According to r2SCAN, interstitial H in amorphous InGaZnO4 of low density (5.53 g/cm³) (charge +1, as a hydroxyl whose O is bonded to Ga at 1.86 Å, Ga at 1.90 Å, with the next O 1.51 Å from H) (remark: a learned potential made the glass; this method's wavenumbers just missed their lab check) has a harmonic wavenumber of the O–H stretching mode of 2430 cm⁻¹, an oxygen–hydrogen bond length of 1.033 angstrom and a net charge on H by Bader partitioning of 0.63 e.